1. CaVAs2O8 in C2/m: DFT (PBEsol) cell parameter a 8.020 Å, lattice constant b 5.477 Å, c lattice constant 6.965 Å, ρ_calc 4.006 g/cm^3, mean distance to the closest neighbouring atom 1.760 Å, conventional-cell β 91.61 °
2. HfZr5N3 in Cmmm, neutral Hf vacancy, 36-atom cell: DFT (PBEsol) DOS near EF (about ±0.4 eV) 0.581 states/eV per atom